Task: estimate the DFT (PBEsol) result for the band of the antisymmetric Si-O stretch of OH bonded to Si (one mode per cell) at the reacting site after the step Si-O-H* + HfCl4 → Si-O-HfCl3* + HCl (earlier: SiCl4 binds at O-H and loses Cl as HCl, then H2O replaces the grafted group's Cl with OH, releasing HCl (three times)) on OH-terminated α-cristobalite SiO2(101) with 4.9 single Si-OH groups per nm² (computational cell 1.6 nm² in area) (remark: the product may have lower forms).
Answer: average length of the bonds undergoing the stretching vibration 1.628 Å

Q: What does HSE06 hybrid DFT give for Mg on Sn's site in Zn2SnO4 [P4122] (remark: the host's gap may be too narrow)?
A: The transition level ε(-2/0) measured from the VBM is 1.60 eV and the transition level ε(-2/0) measured down from the CBM is 1.72 eV.

Task: estimate the LC-ωPBE-D3(BJ)/SMD//B3LYP-D4 result for Ge–O bond cleavage in Ge(OH)F2-OSiH3 (a cluster model of SiGe oxide) by aqueous HF2⁻ (3 added explicit waters, c(etchant) = 1 mol/L, along the associative path) (remark: this method missed its lab check; the change with temperature is unreliable).
Answer: log10 of the Eyring rate constant per bond (s⁻¹) at 80 °C and 1 M etchant 6.3

Q: What does RPBE//rev-vdW-DF2 give for the reaction CuI* → Cu* + I* on Al-terminated θ-CuAl2(001) precovered with 19.2 H per nm² (slab area 1.46 × 10⁻¹⁴ cm² per cell) (remark: this method puts whole depositions too far uphill; the layer rearranges into a higher form than its reference, and a lower one may exist)?
A: The reaction energy for separately adsorbed reactants and products is 0.20 eV.

Q: What does HSE06 hybrid DFT give for a nitrogen monovacancy neighboring beryllium on the gallium site in hexagonal gallium mononitride (total magnetization (μB): 1 for q = +1, 0 for q = 0) (remark: one charge is never the lowest (negative U); such barriers missed their lab check, and real ones can be far lower)?
A: The classical barrier to electron trapping by the defect in charge state +1, from configuration-coordinate curves is 0.47 eV, the activation barrier for capture of an electron at charge +1, Marcus model is 0.51 eV, the classical hole-capture energy barrier from the crossing of the configuration-coordinate curves, initial charge 0 is 0.00 eV and the nonradiative hole capture barrier in the Marcus approximation, charge state 0 before capture is 0.00 eV.

Q: What does optB88-vdW on rev-vdW-DF2 geometries give for an ordered monolayer of the thiol C6HF5S (R-SH → RS* + H*, R = pentafluorophenyl, H* on a surface anion) on bare monoclinic HfO2(001) substrate (remark: not checked against measurements; the surface may rebuild to a lower form; a small difference, which magnifies errors; at one density or more, includes a rearrangement of the surface)?
A: The differential reaction energy per molecule from 2.53 to 3.79 molecules/nm² (negative = favorable) is -1.5 eV.

Task: estimate the HSE06 ΔSCF on r2SCAN+rVV10 geometries result for a C atom (bonded to H and 2 C; one of 5 alike) of intact adsorbed aniline on adsorbate-free β-Ga2O3(010) (0.73 nm⁻² coverage) (remark: not checked against measurements; the surface is metastable, as it has a lower form).
Answer: core-level C 1s binding-energy shift relative to C bonded to H and 2 C in gaseous aniline, a mean over 5 such atoms 1.11 eV

Task: estimate the r2SCAN + Landauer transport result for the Σ3 (111) symmetric tilt grain boundary about the [1-10] axis in CsCl-type RuAl, with W substituting for Al (solute concentration per unit boundary area: 1.62 nm⁻²) (remark: this method missed its lab check on pure metals' clean boundaries; the solute hardly binds there; the solute's site lies off the boundary plane; may not be converged).
Answer: excess specific resistance relative to the clean boundary -0.090 fΩ m², RA product 1.42 fΩ m², R̄ 66.3 % and Landauer conductance divided by cross-sectional area 0.4677 ×10¹⁵ S/m²